First-principles data

With GGA-PBEsol, we obtain for rutile HfO2 (P42/mnm) (-2% biaxial strain in the (001) plane) a lowest zone-centre optic mode frequency (negative when imaginary) of 74.45 cm^-1, an average lattice thermal conductivity at 300 K of 19.78 W m-1 K-1, a lattice thermal conductivity perpendicular to the c axis at 300 K of 17.51 W m-1 K-1, a κ_L along the c axis at 300 K of 24.32 W m-1 K-1 and a lattice thermal conductivity (κ_xx + κ_yy + κ_zz)/3 at 300 K with one isotope per element of 19.85 W m-1 K-1. When unstrained HfO2 (monoclinic, P21/c) is measured, the thermal conductivity is 1.67 W/(m K) (311 K). When unstrained HfO2 (phase not stated) is measured, the thermal conductivity is 1.14 W/(m K) (298 to 698 K) and the thermal conductivity is 1.1 W/(m K) (298 K).